zinc-blende SiC, substitutional Fe impurity at the Si site, 3C polytype, charge +1, spin 1/2, about D2d symmetry, nucleus: C with 4 Si at 1.88 to 1.89 Å, 3.62 Å from the atom with the most spin, mean of 4 alike
functional: r2SCAN on HSE06 geometries
remark: the ground state is unsure; may be spin-contaminated; in a test radical the isotropic part was over 25% off the all-electron value
isotropic ¹³C hyperfine coupling constant: 2.03 MHz
axial component b of the carbon-13 hyperfine tensor (A∥ = a + 2b): 0.86 MHz